Within r2SCAN+rVV10, the reaction WCl4* → WCl3* + Cl* (further dissociation; following WCl5 → WCl4* + Cl*; the grafted W is bonded to three Pt of the surface) on bare Pt(111) (1.07 nm² cell) (remark: its electronic state is in doubt) is found to have a W-Cl distance at the transition state (a bond that the reaction breaks) of 3.43 Å and a lower bound on the transition state's imaginary frequency of 51 cm-1.